First-principles data

When an H atom (neighbours Ga at 1.57 Å (which has 3 O), Ga at 2.10 Å (4 O); nearest O at 2.46 and 2.71 Å) at interstitial H (charge -1; as H on metal; nearest metals Ga at 1.6 Å, Ga at 2.1 Å, Ga at 3.0 Å, Ga at 3.1 Å and Zn at 3.3 Å) in amorphous Ga-Zn-O with Ga:Zn = 5:1 is calculated with HSE06 on r2SCAN geometries (remark: such values missed their lab check, which had only other elements; a learned potential made the glass; usually not the lowest form at this charge; includes a lasting rearrangement of the glass), the quadrupole coupling C_Q of ²H is 0.074 MHz and the field-gradient asymmetry η is 0.26. We ran r²SCAN on an H atom (of a hydroxyl; nearest O at 0.971 and 2.42 Å; its O has In at 2.15 Å (which has 6 O), In at 2.19 Å (6 O), In at 2.37 Å (5 O)) at interstitial H (charge +1; as a hydroxyl; nearest metals In at 2.6 Å, In at 2.6 Å, In at 2.7 Å, In at 2.8 Å and Zn at 3.5 Å) in amorphous In-Ga-Zn-O (In:Ga:Zn = 5:1:6) (remark: such values missed their lab check, which had only other elements; a learned potential made the glass; includes a lasting rearrangement of the glass) and found that its quadrupole coupling C_Q of ²H is 0.285 MHz and its field-gradient asymmetry η is 0.01.